Formula  Space group  Theory  Volume [Å³/atom]
Zn7Be24GeTe32  P-42m  r2SCANh  24